Calculated properties

Within r²SCAN+rVV10, polar orthorhombic (Pca21) Hf0.5Zr0.5O2 with N on 1.56% of the anion sites and F on 1.56% of the anion sites (stress-free, one quasi-random Hf16Zr16O62NF cell, uniform polarization reversal with oxygen crossing the cation planes, through Pbcm) (remark: not checked against measurements) is found to have a switching barrier of 146.6 meV per formula unit, an energy of the reversed state relative to the start, with the dopants left in place of 2.4 meV per formula unit and a spontaneous polarization (half the charge switched along c) of 66.7 μC/cm². a freestanding (1̄11)-oriented monoclinic ZrO₂ (P21/c) thin film with a thickness of 6 cation layers (with 2 H2O taken up on each face, doped with 2 Y for Zr and 1 O vacancy per 44 Å² cell, dopants in the middle layers) was studied in one-shot HSE06 on r²SCAN+rVV10 orbitals and geometries (remark: not checked against measurements; sensitive to the arrangement of H; the k-mesh can miss a band edge), where its ionisation energy (face with the higher vacuum level) equals 7.40 eV, its ionisation energy (face with the lower vacuum level) equals 6.96 eV, its electron affinity (face with the higher vacuum level) equals 2.35 eV, its electron affinity (face with the lower vacuum level) equals 1.91 eV and its theoretical band gap (counting any surface states) equals 5.05 eV. The reaction Mg(OCH3)* + F* + Si(CH3)3(OCH3)(g) → Mg(OCH3)2* + SiF(CH3)3(g) at a top Mg atom (originally bonded to 5 F) on MgF₂(110) (1.58 nm² cell) was studied in rev-vdW-DF2//r²SCAN+rVV10 (remark: not checked against measurements; a state may be metastable), where its reaction energy of the ligand's uptake equals 0.18 eV. Within DD-PBE0 on HSE06 geometries, a sulfur-on-nitrogen substitution next to a lithium-on-gallium substitution in wurtzite gallium mononitride (P6₃mc, no. 186) (charge 0, spin 1/2, about Cs symmetry, nucleus: Li with 3 N at 1.91 to 2.23 Å and 1 S at 2.25 Å, part of the defect, 2.23 Å from the atom with the most spin) is found to have an isotropic ⁷Li hyperfine coupling a of 0.01 MHz, an axial ⁷Li hyperfine coupling b (A∥ = a + 2b) of 3.18 MHz, a quadrupole coupling eQVzz/h of ⁷Li of 0.41 MHz and a net spin on the atom (in its Voronoi cell) of 0.027 electrons. Within transition-state theory on HSE06-D3(BJ)//r²SCAN+rVV10, the etch step (*N)(*O)2SiF + HF(g) → (*N)(*O)SiF2 + *OH (HF breaking the Si-O back bond) on NH₂/OH/NH-terminated a-Si₂N₂O (1.7, 3.4 and 3.4 groups/nm², respectively) (at the Si that starts bonded to F at 1.59, O at 1.62, O at 1.62 and N at 1.70 Å, whose 1.62 Å bond breaks, 1.18 nm² cell) (remark: r2SCAN+rVV10 missed its lab check on barriers; a higher saddle may lie on the way; its edge-sharing tetrahedra may be unusually reactive; one patch of a glass that a learned potential made; one site of one small amorphous model; the surface is metastable, as it has a lower form) is found to have a log10 of the rate of crossing the barrier in s⁻¹ (from the gas at 1 Torr, per free site, 250 °C) of -1.8, a log10 of the rate of crossing the barrier in s⁻¹ (from the gas at 1 Torr, per free site, 600 °C) of 0.0, a log10 of the rate constant of crossing the barrier in s⁻¹ (from the adsorbed state, 25 °C) of -7.1, a log10 of the rate constant of crossing the barrier in s⁻¹ (from the adsorbed state, 250 °C) of 1.4 and a log10 of the rate constant of crossing the barrier in s⁻¹ (from the adsorbed state, 600 °C) of 6.0. Within r²SCAN with semicore states, a Zn atom (bonded to 4 O at 1.96 to 2.08 Å) in amorphous 2:3:1 indium-gallium-zinc oxide (defect-free, quenched sample 6) (remark: such values missed their lab check; a learned potential made the glass) is found to have a quadrupole coupling C_Q of ⁶⁷Zn of -19.6 MHz. A sulfur-on-nitrogen substitution next to a germanium-on-aluminum substitution in wurtzite aluminium nitride (charge +1, spin 1/2, about Cs symmetry, nucleus: Al with 4 N at 1.88 to 1.90 Å, 4.92 Å from the atom with the most spin, mean of 2 alike) was studied in HSE (remark: this charge is never the stable one), where its quadrupole coupling eQVzz/h of ²⁷Al equals 1.75 MHz, its field-gradient asymmetry η equals 0.14, its net spin on the atom (in its Voronoi cell) equals 0.005 electrons, its net s spin on the atom (in its PAW sphere) equals 0.002 electrons and its net p spin on the atom (in its PAW sphere) equals 0.002 electrons. Within PBEsol ΔSCF on r²SCAN+rVV10 geometries, a Si atom (in SiH; bonded to H, and to 4 Ta of the surface) of reacted SiH4 (split into SiH (on Ta) and 3 × H (on Ta)) on Ta(110) (clean surface) (coverage 0.81 per nm²) (remark: not checked against measurements; other products may be lower) is found to have a core-level Si 2p3/2 binding-energy shift (relative to Si bonded to 4 H in gaseous SiH4, after adding the adsorbate-free surface's work function) of -3.73 eV. Within GGA-PBEsol, Y-doped tetragonal (P42/nmc) HfO₂ with Y on 12.5% of cation sites and compensating vacancies on 3.12% of O sites (clamped to the polar phase's (111) plane at -2% biaxial strain, in its own lowest orientation, one quasi-random Hf28Y4O62 cell) (remark: not checked against measurements; the tetragonal cell is distorted, and is tetragonal only on average) is found to have a shortest edge of the pseudocubic cell of 5.083 Å, a middle edge of the pseudocubic cell of 5.093 Å and a longest edge of the pseudocubic cell of 5.098 Å. Within r²SCAN+rVV10, rutile TiO₂ with 1 Ti replaced by Y and 1 by V in a supercell of 16 formula units (lowest arrangement found, stress-free, space group P1, the ideal rutile cell's axes a ≤ b) (remark: not checked against measurements; the rutile cell can't hold a distortion that may lower it; undoped rutile TiO2 comes out much too soft; includes local shifts around the defects) is found to have a mean polar displacement of Ti along a of 0.013 Å, a mean polar displacement of Ti along b of 0.014 Å and a mean polar displacement of Ti along c of 0.023 Å. V_O near the Al₂O₃/In₀.₅Ga₀.₅As(001) interface (As-terminated In₀.₅Ga₀.₅As) (1.3 Å into the amorphous Al2O3 from interface 2, the lower As-terminated (001) face of In0.5Ga0.5As against Al2O3, at a site bonded to 3 Al, Fermi level at the VBM of In0.5Ga0.5As, against O2 molecules) was studied in r²SCAN (remark: one site in one model; includes a wider rearrangement of the stack; not checked against measurements), where its formation energy (charge +1) equals 6.19 eV. A surface Ta atom (bonded to 5 N, and to S of the adsorbate; 0.6 Å below the adsorbate-free surface's top heavy atom) beside intact adsorbed MeSH on adsorbate-free cubic-phase TaN(100) with structural distortion (coverage 0.65 per nm²) was studied in r²SCAN ΔSCF on r²SCAN+rVV10 geometries (remark: its lab check passed, but had no case like this; the thin slab distorts; the surface is metastable, as it has a lower form; the slab is probably too thin, so it may be 0.4 eV off; its calibration, in a metal, may not carry over), where its core-level Ta 4f7/2 binding energy (from the Fermi level, calibrated to one measured line) equals 23.89 eV. Within RPBE//r²SCAN+rVV10, the reaction PH2* → PH* + H* (decomposition of an adsorbed fragment; the group's H moves to a surface Sb atom that is three or more bonds from its site, and its P atom bonds to a surface Ga atom that is two bonds from its site) at two bonded surface atoms (Ga-PH2 and Sb-H) on otherwise clean GaSb(110) (1.58 nm² cell) (remark: not checked against measurements; the surface rearranged as it relaxed) is found to have a reaction energy of 1.54 eV and a reaction energy (to the product, at the best site found) of 0.70 eV. A Ga atom (bonded to 4 O; 3.74 Å from the defect) at an O vacancy holding two H (charge 0; as two H on metals; the missing O was bonded to 2 In, 1 Ga and 1 Zn; nearest metals In at 2.0 Å, In at 2.2 Å, Ga at 2.3 Å, Zn at 2.8 Å and Ga at 3.3 Å) in amorphous 3:1:2 indium-gallium-zinc oxide was studied in HSE06 on r²SCAN geometries (remark: such values missed their lab check; a learned potential made the glass; includes a lasting rearrangement of the glass), where its quadrupole coupling C_Q of ⁷¹Ga equals -10.4 MHz. Within rev-vdW-DF2, an ordered monolayer of the carboxylic acid C12H24O2 (R-COOH → RCOO* + H*, R = undecyl, H* on a surface anion) on bare rutile TiO2(110) (5.23 molecules per nm², 2 per cell) (remark: sensitive to the slab's thickness; not every molecule is bonded to the surface; protons moved, so the layer isn't quite the equation's product) is found to have a number of gauche bonds in the tails of 0 per cell, a mean number of bonds to the surface of 1 per molecule and a mean bond length from the molecule's O to the surface's Ti of 2.06 Å. An O atom (bonded to 1 Ga and 3 Zn; 3.29 Å from the defect) at interstitial H (charge +1; as a hydroxyl; nearest metals Zn at 2.3 Å, Ga at 2.6 Å, Ga at 2.7 Å, In at 2.9 Å and Zn at 2.9 Å) in amorphous 1:1:4 indium-gallium-zinc oxide was studied in r²SCAN (remark: such values missed their lab check; a learned potential made the glass), where its quadrupole coupling C_Q of ¹⁷O equals -3.16 MHz and its field-gradient asymmetry η equals 0.87. Within r²SCAN, interstitial He at the Si core of the Lomer edge dislocation in SiC (F-43m) (Burgers vector 1/2⟨110⟩, line along ⟨110⟩, glide plane (001), core structure: 5/7 ring, one defect per 12.3 Å of line) (remark: this method missed its lab check in Si; the crystal between the cell's cores is strongly sheared) is found to have a binding energy to the dislocation (positive if they attract, charge 0) of 1.51 eV. An O atom (bonded to 1 Ga and 2 Zn; to 1 In, 1 Ga and 1 Zn without the defect; 1.70 Å from the defect) at an O vacancy (charge +2; the missing O was bonded to 1 Ga and 3 Zn; nearest metals Zn at 2.0 Å, Zn at 2.1 Å, Zn at 2.1 Å, Ga at 2.5 Å and Zn at 3.2 Å) in amorphous 1:3:6 indium-gallium-zinc oxide was studied in r²SCAN (remark: such values missed their lab check; a learned potential made the glass), where its quadrupole coupling C_Q of ¹⁷O equals -5.40 MHz and its field-gradient asymmetry η equals 0.50. Within RPBE//rev-vdW-DF2, H transfer from adsorbed NH₃ to the Si/Ti-terminated C54-TiSi₂(131) surface (unit cell with a < b < c) to give NH₂* and H* is found to have an activation barrier from the adsorbed reactant of 1.12 eV and an energy of the transition state relative to the gas-phase reactant of 0.09 eV. Within r²SCAN+rVV10, the reaction O-H* + O-Al(OH)2* → (O)2Al(OH)* + H2O (condensation; following O-H* + AlMe3 → O-AlMe2* + CH4 and then O-AlMe2* + H2O → O-AlMe(OH)* + CH4 and then O-AlMe(OH)* + H2O → O-Al(OH)2* + CH4; the grafted Al is bonded to one O and one OH of the surface) on hydroxylated α-Al2O3(0001), with 15.3 bridging OH per nm² (1.37 nm² cell) (remark: charges from the smooth valence density) is found to have a Bader charge of the reacting Al atom at the transition state of 2.49 e and a Bader charge of the reacting H atom at the transition state of 0.64 e. Within r²SCAN+rVV10, the etch step CH3F(g) → CH3 (on 1 As) + F (on 1 Ga) (CH3F breaking its C-F bond) on bare (110) surface of GaAs (1.35 nm² cell) is found to have a F-C distance at the transition state (a bond that the reaction breaks) of 1.79 Å and a lower bound on the transition state's imaginary frequency of 490 cm-1. Within binary-encounter-Bethe (BEB) theory on Hartree-Fock orbitals with an ωB97M-V threshold, gaseous Co(CF3)(CO)3 (name: tricarbonyl(trifluoromethyl)cobalt) (remark: not checked against measurements; its ionization threshold is unsure; a ground state's spin is unsure) is found to have a peak total electron-impact ionization cross section of 14.7 Å² and an electron energy at the peak of the ionization cross section of 115 eV. Within r²SCAN+rVV10, a surface Ir atom (bonded to H and 9 Ir, and to Si of the adsorbate; 1.1 Å below the adsorbate-free surface's top heavy atom) beside reacted SiH2(NMe2)2 (split into C4H12N2Si (on Ir and O), H (on O) and H (on Ir)) on Ir(111), with a quarter layer of O in fcc hollows (2×2) (coverage 0.98 per nm²) (remark: other products may be lower) is found to have a bond length Ir-H of 1.78 Å, a shortest bond length Ir-Ir of 2.71 Å, a longest bond length Ir-Ir of 2.81 Å and a bond length Ir-Si (to the adsorbate) of 2.30 Å. RuO₃* dissociation to RuO₂* + O* on Si/Ru(0001) with 15.7 Si atoms/nm² (1.02 nm² cell) was studied in harmonic transition-state theory on r²SCAN+rVV10//rev-vdW-DF2 (remark: the same calculation in rev-vdW-DF2 missed its lab check on clean surfaces' barriers; the surface itself rearranges; an adsorbed state may be short-lived; the barrier may be far too high, as the path may not begin at the reactant's lowest pose; the layer is metastable; only an estimate, as no saddle converged), where its log10 of the forward rate constant in s⁻¹ (200 °C) equals 6.6, its log10 of the forward rate constant in s⁻¹ (300 °C) equals 7.8 and its log10 of the forward rate constant in s⁻¹ (400 °C) equals 8.6.